Calculated properties

- ordered GaTe$_{0.5}$Se$_{0.5}$ (R3m, #160), sheet, 4-layer stack: HSE06@PBE (remark: doubtful) CBM depth below vacuum 3.68 eV
- ordered CdS$_{0.5}$Se$_{0.5}$ (P3m1, #156), (11$\bar{2}$0) facet, thickness t = 6.3 Å: PBEsol ⟨d$_{NN}$⟩ 2.507 Å, film thickness (nucleus to nucleus) 4.665 Å, shortest interatomic contact 2.446 Å
- AlInGa2S6 (#146), substitutional Ge impurity at the Ga site (Ge_Ga) (site 1 of 2), sublattice concentration 1/6: PET-OMat-S (machine-learned potential) substitution energy E$_{sub}$ 1.07 eV
- ordered GaSe$_{0.625}$S$_{0.375}$ (P3m1, #156): PBE+D3(BJ) lattice parameter along the a axis 3.716 Å, lattice parameter c 31.49 Å
- In$_2$NP (P3m1, #156): PET-OMat-S (machine-learned potential) V/N 21.0 Å3/atom
- alpha-quartz silica, (0001) facet, thickness t = 7.3 Å: PBEsol calculated band gap 3.63 eV; vs experiment: bulk SiO2 (quartz, P3121): band gap = 9.0 eV (approximate)
- Pd$_2$Zn (Pnma, #62), neutral Zn-on-Pd antisite (ZnPd) (site 1 of 2), palladium-rich, 24 atoms/cell: PET-OMat-S (machine-learned potential) formation energy E$_f$ 1.37 eV
- TiSnSe$_4$ (P$\bar{3}$m1, #164), vanadium incorporated on the Ti sublattice, +1% biaxial strain in the (0001) plane, 1/4 doping: SevenNet-l3i5 (machine-learned potential) (remark: doubtful: it includes the strain energy of another functional's geometry) substitution energy E$_{sub}$ 1.59 eV
- Hf$_4$PtS$_8$Se$_2$ (Cm, #8), sheet, 2-layer stack: PBE+D3(BJ) ⟨d$_{NN}$⟩ 2.513 Å, distance between the outermost atomic planes 9.158 Å, mean layer spacing 5.864 Å
- BaHgO$_2$ (R$\bar{3}$m, #166), (11$\bar{2}$0) facet, thickness t = 6.3 Å: PBE ⟨d$_{NN}$⟩ 2.130 Å, film thickness (nucleus to nucleus) 3.941 Å, shortest interatomic contact 1.974 Å
- TiWAl$_4$ (Amm2, #38), neutral Ti-site vacancy (VTi), 36-atom host supercell, chemical potentials taken from the elemental phases: PET-MAD-S 1.6 (machine-learned potential) formation energy E$_f$ 2.22 eV
- NaSbSeTe (Pmn2$_1$, #31): LDA (remark: doubtful) E$_f$ -0.54 eV/atom